Simulation summary

## rhombohedral Ca3SiO5 (space group R3m)
HSE06 results
calculated band gap: 4.88 eV

## Lu5Tc2O12 (space group C2/m)
HSE06 results
calculated band gap: 1.37 eV

## Na2YPaSe4 (space group P2/m, #10)
r2SCAN+rVV10 results
calculated band gap: 0.00 eV

## Fe3(P2O7)2 (space group P1, #1)
HSE06 results
calculated band gap: 1.53 eV

## CsK2CrCl8 (space group P2/m, #10)
HSE06 results
calculated band gap: 0.00 eV

## LiSrVF6 (space group P312)
HSE06 results
calculated band gap: 3.70 eV

## MnSn4Se5 (space group I4)
HSE06 results
calculated band gap: 0.64 eV

## Tl3SrNi2F9 (space group P-3m1, #164)
HSE06 results
calculated band gap: 5.06 eV

## Ag2B4O7 (space group P-1, #2)
HSE06 results
calculated band gap: 3.98 eV

## CaMg14Ti (space group P-6m2, #187)
r²SCAN results
calculated band gap: 0.00 eV

## CaCdP2O7 (space group P-1, #2)
HSE06 results
calculated band gap: 5.74 eV

## C20H16Br2CuN8S2 (space group P-1, #2)
HSE06 results
calculated band gap: 2.84 eV

## BaTeSe3 (space group P21/c, #14)
HSE06 results
calculated band gap: 0.00 eV

## Tl3Mg2CoF9 (space group P-3m1, #164)
r2SCAN+U results
calculated band gap: 3.89 eV

## Al4GeO8 (space group C2/m)
GW (G0W0@r2SCAN) results
calculated band gap: 7.28 eV

## Tl2HgNpBr8 (space group P2/m, #10)
r2SCAN+U results
calculated band gap: 1.67 eV

## Cu2HgI5 (space group P1, #1)
HSE06 results
calculated band gap: 0.53 eV

## Ag2HgSiTe2Se2 (space group C2, #5)
HSE06 results
calculated band gap: 1.01 eV

## Ca2CuAuSb2 (space group Pm, #6)
r²SCAN results
calculated band gap: 0.00 eV

## SbAsTe3 (space group Pnma)
r2SCAN+rVV10 results
calculated band gap: 0.49 eV

## TlInVBr6 (space group P-31c)
HSE06 results
calculated band gap: 2.55 eV

## mullite-type BiMn2O5
HSE06 results
calculated band gap: 2.60 eV
observed: band gap 1.2 eV (approximate value)

## ZnCo2F6 (space group P-31m, #162)
HSE06 results
calculated band gap: 4.67 eV

## LaYIr2P2O2 (space group P4mm, #99)
HSE06 results
calculated band gap: 0.00 eV